DFT results

HSE06-D3(BJ)//r²SCAN+rVV10 run on hydrogen-passivated Si(100)-2×1 surface with one H bonded to each dimer Si atom, reaction Si-H* + Sn(iPr)(NMe2)3 → Si-Sn(iPr)(NMe2)2* + HNMe2 (ligand exchange on a hydrogen-ended surface), 1.18 nm² cell (remark: not checked against measurements) finished: activation barrier (from the adsorbed state) = 0.38 eV, transition-state energy (relative to the separated reactants) = -0.43 eV, reverse barrier (from the adsorbed products) = 0.29 eV
RPBE//r²SCAN+rVV10 run on Ge(001)-(2×1) with all other surface sites capped by H, reaction SiCl3* + H* → SiCl2* + HCl(g) (elimination from an adsorbed fragment; the group's Cl leaves with the other site's H, and its Si atom bonds to that site) at neighbouring atoms of two dimers in one row (Ge-SiCl3 and Ge-H), 2.56 nm² cell (remark: not checked against measurements) finished: activation barrier = 2.41 eV, reverse barrier (from the adsorbed products) = 1.02 eV
rev-vdW-DF2//r²SCAN+rVV10 run on a-SiO2 (1.4 free OH nm⁻²), etch step (*O)Si(OH)3 + H2O(g) → *OH + Si(OH)4(g) (H2O breaking the last Si-O back bond; once the site has reacted with 2 H2O), at the Si that starts bonded to O at 1.62, O at 1.63, O at 1.63 and O at 1.64 Å, whose 1.64 Å bond breaks, 1.45 nm² cell (remark: r2SCAN+rVV10 missed its lab check on barriers; a higher saddle may lie on the way; one patch of a glass that a learned potential made; one site of one small amorphous model; the barrier may be largely the molecule's release from another site; the surface is metastable, as it has a lower form) finished: activation barrier (from the adsorbed state) = 1.79 eV, transition-state energy (relative to the separated reactants) = 0.62 eV, reverse barrier (from the adsorbed products) = 0.94 eV, overall barrier (largest rise from any state to a later one, desorption included) = 1.96 eV
HSE06-D3(BJ)//r²SCAN+rVV10 with a ωB97M-V cluster correction run on NH2/NH-terminated β-Si3N4(10-10) (4.5 NH2/nm², 4.5 NH/nm²), etch step (*N)3Si(OH) + H2O(g) + H2O(g) → (*N)2Si(OH)2 + *NH + H2O(g) (H2O breaking the Si-N back bond, with a second H2O as the proton's relay), 1.32 nm² cell (remark: r2SCAN+rVV10 missed its lab check on barriers) finished: activation barrier (from the adsorbed state) = 2.86 eV, transition-state energy (relative to the separated reactants) = 1.63 eV, reverse barrier (from the adsorbed products) = 1.63 eV
RPBE//r²SCAN+rVV10 run on Si0.5Ge0.5(100)-2×1 with one Cl saturating the dangling bond of each dimer atom, etch step (*Ge)2SiCl2 → the surface without it + SiCl2(g) (SiCl2 leaving; once the site has reacted with 1 HCl), at the Si that starts bonded to Cl at 2.05, Cl at 2.07, Ge at 2.40 and Ge at 2.41 Å, whose 2.41 Å bond breaks, whose 2.40 Å bond breaks, 1.22 nm² cell (remark: r2SCAN+rVV10 missed its lab check on barriers; includes the strain of a crowded layer; one random arrangement of the alloy; the saddle may be that of another motion) finished: activation barrier = 1.14 eV, reverse barrier (from the adsorbed products) = 0.20 eV, overall barrier (largest rise from any state to a later one, desorption included) = 1.14 eV
rev-vdW-DF2//r²SCAN+rVV10 run on clean (110) face of GaAs, reaction Al(CH3)3(g) → Al(CH3)2* + CH3* (dissociative adsorption; Al(CH3)2 goes to the Ga atom and CH3 to the As atom) at two top atoms that face each other across a trough (bare Ga and bare As), 1.35 nm² cell (remark: r2SCAN+rVV10 missed its lab check on barriers) finished: activation barrier (from the adsorbed state) = 2.00 eV, transition-state energy (relative to the separated reactants) = 1.06 eV, reverse barrier = 0.97 eV
rev-vdW-DF2//r²SCAN+rVV10 run on clean GaAs(110), reaction PH3(g) → PH2* + H* (dissociative adsorption; PH2 goes to the Al atom and H to the As atom) at two bonded surface atoms (bare Al and bare As), 1.35 nm² cell (remark: r2SCAN+rVV10 missed its lab check on barriers) finished: activation barrier (from the adsorbed state) = 1.32 eV, transition-state energy (relative to the separated reactants) = 0.48 eV, reverse barrier = 1.07 eV
rev-vdW-DF2//r²SCAN+rVV10 run on clean AlN(10-10), reaction GeH4(g) → GeH3* + H* (dissociative adsorption; GeH3 goes to the Al atom and H to the N atom) at two top atoms that face each other across a trough (bare Al and bare N), 1.23 nm² cell (remark: r2SCAN+rVV10 missed its lab check on barriers) finished: activation barrier (from the adsorbed state) = 0.32 eV, transition-state energy (relative to the separated reactants) = -0.19 eV, reverse barrier = 1.65 eV
HSE06-D3(BJ)//r²SCAN+rVV10 run on amorphous Al2O3 film surface carrying 7.2 fluorine atoms per nm², ligand transfer F* + Si(CH3)3(NMe2) → NMe2* + SiF(CH3)3, which hands NMe2 to a top Al atom (originally bonded to 2 O and 2 F), 1.11 nm² cell (remark: r2SCAN+rVV10 missed its lab check on barriers; a higher saddle may lie on the way; one patch of a glass that a learned potential made; the surface is metastable, as it has a lower form) finished: activation barrier (from the adsorbed state) = 1.04 eV, transition-state energy (relative to the separated reactants) = -0.21 eV, reverse barrier (from the adsorbed products) = 0.33 eV, overall barrier (largest rise from any state to a later one, desorption included) = 1.11 eV